DFT results

Formula & Space group & System & Functional & Remark & Result \\
\hline
BP (F-43m) with Se on 6.25% of the P sites (2.7×10²¹ cm⁻³) & - & periodic array of neutral dopants, at the undoped r2SCAN lattice, no spin-orbit coupling & HSE06 on r2SCAN geometries & not checked against measurements & Fermi level above the conduction band edge 0.467 eV \\
clean GaN(10-10) surface & - & ordered monolayer of the phosphonic acid C2H7O3P (R-PO(OH)2 → RPO3H* + H*, R = ethyl, H* on a surface anion), 4.06 molecules per nm², 2 per cell & optB88-vdW on rev-vdW-DF2 geometries & this kind of calculation missed its lab check; such changes were mostly too negative; protons moved, so the layer isn't quite the equation's product & change in work function on coating (the step in the vacuum level, with no band bending) 0.44 eV \\
monoclinic ZrO2 & - & carbon at the oxygen position adjacent to magnesium at the zirconium position (C_O–Mg_Zr), charge -1, spin 1/2, on the O site with 3 Zr at a mean 2.09 Å, about C1 symmetry, nucleus: O with 4 Zr at 2.15 to 2.29 Å, 4.77 Å from the atom with the most spin & DFT-HSE06 & this charge is never the stable one & isotropic ¹⁷O hyperfine coupling a -4.25 MHz; axial ¹⁷O hyperfine coupling b (A∥ = a + 2b) -1.10 MHz; quadrupole coupling eQVzz/h of ¹⁷O -0.56 MHz; field-gradient asymmetry η 0.70; net spin on the atom (in its Voronoi cell) 0.007 electrons; net s spin on the atom (in its PAW sphere) 0.001 electrons \\
zircon-type ZrSiO4 & - & lanthanum at the zirconium position adjacent to an oxygen monovacancy (La_Zr–V_O), charge 0, spin 1/2, about Cs symmetry, nucleus: O with 1 Si at 1.61 Å and 2 Zr at 2.22 to 2.26 Å, 1.61 Å from the atom with the most spin & DFT-HSE06 & this charge is never the stable one & principal ¹⁷O hyperfine value (smallest in size) -40.0 MHz; principal ¹⁷O hyperfine value (middle in size) -41.3 MHz; principal ¹⁷O hyperfine value (largest in size) -83.0 MHz; core-polarization part of the isotropic ¹⁷O hyperfine coupling 10.3 MHz \\
hydroxylated α-cristobalite SiO2(101) (single silanols, 4.9 OH/nm²) & - & band of the Hf-O stretch of O bonded to Hf and Mg (mixed with the Mg-O stretch of O bonded to Hf and Mg; one mode per cell) at the reacting site after the step Mg-O-H* + HfCl4 → Mg-O-HfCl3* + HCl (earlier: MgCp2 binds at O-H and loses Cp as CpH, then H2O replaces the grafted group's Cp with OH, releasing CpH), 1.6 nm² cell & rev-vdW-DF2 & such values missed their lab check in r2SCAN+rVV10; the product may have lower forms & harmonic wavenumber 902 cm-1 \\
a-InGaZnO4 (cooling rate 3 K/ps) & - & 11 non-hydroxyl O atoms (those within 4 Å of the defect) at interstitial H (charge +1; as a hydroxyl; nearest metals Ga at 2.4 Å, Zn at 2.5 Å, In at 2.6 Å, In at 3.1 Å and Zn at 3.1 Å) & DFT-r2SCAN & not checked against measurements; a learned potential made the glass; without the cell's charged background, about 0.2 eV higher per unit of positive charge & mean initial-state O 1s binding-energy shift (relative to the same atoms without the defect) 0.18 eV \\
HfZrO4 & Pc, no. 7 & carbon at the oxygen position adjacent to gallium at the hafnium position (C_O–Ga_Hf), polar orthorhombic phase, Hf and Zr in alternate (001) planes, charge +3, on the O site with 2 Zr at 2.04 to 2.16 Å and 1 Hf at 2.13 Å, atom: C with 3 O at 1.41 to 1.44 Å, 1 Ga at 1.94 Å, 1 Hf at 2.82 Å and 1 Zr at 2.84 Å, part of the defect & PBEsol ΔSCF on r2SCAN geometries & such values missed their lab check & core-level C 1s binding-energy shift (relative to C on O's site at charge -2) 8.26 eV \\
o-HfO2 & Pca21, no. 29 & aluminum at the hafnium position adjacent to silicon at the hafnium position (Al_Hf–Si_Hf), charge 0, spin 1/2, about C1 symmetry, nucleus: Hf with 7 O at 2.04 to 2.25 Å, 2.25 Å from the atom with the most spin & PBEsol on HSE06 geometries & a lower, rearranged state exists; the electron may be partly the host's own & net spin on the atom (in its Voronoi cell) -0.006 electrons \\
amorphous In-Zn-O with In:Zn = 5:1 & - & O atom (bonded to 3 In; 2.96 Å from the defect) at interstitial H (charge -1; as H on metal; nearest metals In at 1.8 Å, In at 2.1 Å, In at 2.8 Å, In at 3.1 Å and In at 3.2 Å) & DFT-r2SCAN & such values missed their lab check; a learned potential made the glass; usually not the lowest form at this charge & quadrupole coupling C_Q of ¹⁷O 5.13 MHz; field-gradient asymmetry η 0.34 \\
hydroxylated bixbyite In2O3(111), with 3.4 bridging OH per nm² & - & Al atom (in AlCl2; bonded to 2 Cl, and to 2 O of the surface) of the adsorbed product of the step O-H* + AlCl3 → O-AlCl2* + HCl, coverage 0.56 per nm² & r2SCAN ΔSCF on r2SCAN+rVV10 geometries & its lab check passed, but had no case like this; its calibration, in a metal, may not carry over; the product may have lower forms & core-level Al 2p3/2 binding energy (from the vacuum level of the adsorbate-free surface, calibrated to one measured line) 78.75 eV \\
single Hf adatom at a close-packed step of Al(100) & - & - & r2SCAN+rVV10 & this method missed its lab check on metal adatoms; one such structure, met by chance & adsorption energy from the free atom, once it has entered or rearranged the surface -6.751 eV \\
vapor-phase abstraction reaction of Al(CH3)3 with fluorine atoms producing Al(CH2)(CH3)2 and HF & - & - & ωB97M-V//ωB97X-D3(BJ) & - & reaction enthalpy at 298 K -150.0 kJ/mol; Gibbs energy of reaction at 100 °C and 1 bar -159.1 kJ/mol; Gibbs energy of reaction at 200 °C and 1 bar -162.1 kJ/mol; Gibbs energy of reaction at 300 °C and 1 bar -165.2 kJ/mol; Gibbs energy of reaction at 400 °C and 1 bar -168.4 kJ/mol \\
amorphous 4:1:1 indium-gallium-zinc oxide & - & Ga atom (bonded to 4 O; 2.97 Å from the defect) at interstitial H (charge -1; as H on metal; nearest metals Zn at 1.6 Å, In at 1.9 Å, Ga at 2.8 Å, In at 2.9 Å and Ga at 3.0 Å) & DFT-r2SCAN & such values missed their lab check; a learned potential made the glass; usually not the lowest form at this charge; includes a lasting rearrangement of the glass; the sign means little, as η is near 1 & quadrupole coupling C_Q of ⁷¹Ga 15.8 MHz; field-gradient asymmetry η 0.96 \\
bare TiN(111), ending in Ti & - & surface Ti atom (bonded to 3 N, and to 2 O of the adsorbate; 0.1 Å above the adsorbate-free surface's top heavy atom) beside reacted RuO4 (split into Ru (on Ti) and 4 × O (on Ti)), coverage 1.08 per nm² & r2SCAN ΔSCF on r2SCAN+rVV10 geometries & its lab check passed, but had no case like this; other products may be lower & core-level Ti 2p3/2 binding-energy shift (relative to the substrate's own line) 0.13 eV; initial-state part of the Ti 2p3/2 shift (relative to the substrate's own line) 0.21 eV; final-state (screening) part of the Ti 2p3/2 shift (relative to the substrate's own line) -0.08 eV \\
corundum (Al2O3) & - & lanthanum at the aluminum position adjacent to an oxygen monovacancy (La_Al–V_O), net spin 0 μB at charge +2 and 1 μB at charge +1, in a metastable form at charge +2 & HISS & such values missed their lab check & emission width at 0 K (electron capture at charge +2) 0.70 eV; emission width at 0 K (hole capture at charge +1) 0.71 eV \\
wurtzite AlN & P63mc & Sc on Al's site next to a vacancy of N, charge -1, spin 1, about Cs symmetry, nucleus: Al with 3 N at 1.92 to 1.94 Å, 2.87 Å from the atom with the most spin, mean of 2 alike & PBEsol on HSE06 geometries & the isotropic part lacks core polarization & isotropic ²⁷Al hyperfine coupling a 128 MHz; axial ²⁷Al hyperfine coupling b (A∥ = a + 2b) 8.13 MHz \\
incoming N atom adsorbed on Mo(110) with 1.7 C6H6 per nm² already on the surface & - & 1.75 nm² cell & rev-vdW-DF2 & - & shortest bond from adsorbate N to surface Mo 1.96 Å \\
RuAl(110)/FE-Hf0.5Zr0.5O2(001) (Pca2_1)/RuAl(110) junction at zero bias (short circuit) & - & 8 cation planes thick, ordered alloy, CsCl-type RuAl strained to fit the film, abrupt single-domain model, polarization counted from cubic fluorite, with 1/2 F added for each outermost cation at its top interface, polarized toward the top interface & r2SCAN+rVV10 & not checked against measurements; includes any change in the interface's reconstruction & energy change from the stoichiometric interface (relative to F2 at 0 K, uncorrected) -4.43 eV per F added \\
2H-WSe2 & - & molybdenum at the tungsten position adjacent to phosphorus at the selenium position (Mo_W–P_Se), 2H polytype, at the measured lattice, charge 0, Cs symmetry & DFT-HSE06 & - & mean distance from P to 2 W neighbours (for the defect's P) 2.388 Å \\
substitutional H at a site 2.1 Å below the Ru(0001) surface & - & H sits at the side of the vacancy, whose formation is included & BEEF-vdW on rescaled rev-vdW-DF2 geometries & the same calculation in rev-vdW-DF2 missed its lab check on pure metals & substitution energy (H taken from gaseous ½ H2, Ru returned to solid Ru) 2.39 eV; segregation energy (from the like site 4.2 Å deep, negative if this site is favored) -0.29 eV \\
fluorinated wurtzite ZnO(10-10) (F coverage 11.9 nm⁻²) & - & surface Zn atom (bonded to F and 2 O, and to Cl of the adsorbate; 1.0 Å below the adsorbate-free surface's top heavy atom) beside reacted BCl3 (split into BCl2 (on O) and Cl (on Zn)), coverage 0.75 per nm² & r2SCAN ΔSCF on r2SCAN+rVV10 geometries & its lab check passed, but had no case like this; the surface is metastable, as it has a lower form; its calibration, in a metal, may not carry over; other products may be lower & core-level Zn 2p3/2 binding energy (from the vacuum level of the adsorbate-free surface, calibrated to one measured line) 1028.77 eV \\
hydrogenated amorphous silicon-carbon alloy (a-SiC:H) with 42 at.% H (model composition Si40C44H60) & - & reaction Si-C + HCl → Si-Cl + H-C of one molecule with one Si-C bond, at one 1.89 Å bond picked for a low product, with the attacked Si bonded to 4 C, and the leaving C to 1 H and 3 Si at angles of 84°, 113° and 116° to the bond, in the product & r2SCAN+rVV10 & the glass is a bond-switching model & Bader charge of the attacked Si 2.78 e; Bader charge of the leaving C -1.39 e; Bader charge of the molecule's Cl -0.77 e; Bader charge of the transferred H 0.04 e \\
the transition state of the gas-phase ligand exchange MoI4 + SiCl4 → MoClI3 + SiCl3I & - & triplet path & ωB97X-D3(BJ) & - & magnitude of the imaginary frequency 42 cm-1; total Hirshfeld charge on the first reactant's atoms 0.14 e; net spin population on the first reactant's atoms 1.93 \\
reaction SiHC(CH3)(NCH3)2* → Me-amd* + SiH* on Co(0001) & - & Me-amd: N,N'-dimethylacetamidinate & harmonic transition-state theory on r2SCAN+rVV10//rev-vdW-DF2 & the same calculation in rev-vdW-DF2 missed its lab check on barriers; the saddle has no imaginary mode on a rigid slab; its magnetic state may differ from rev-vdW-DF2's & log10 of the backward rate constant in s⁻¹ (300 °C, per site at unit coverages) -3.1 \\